DFT results

Within DFT-r2SCAN, HfV4W [F-43m] is found to have a density of electronic states g(E) within roughly 0.2 eV on either side of the Fermi level of 1.597 states/eV per atom, an orientationally averaged unscreened plasma frequency of 2.609 eV and an orientationally averaged ρλ figure of merit of 10.82 10⁻¹⁶ Ω m².
Within TASK, ZnSiN2 [R3m] (at p = 5 GPa) is found to have a calculated minimum direct band gap of 1.979 eV.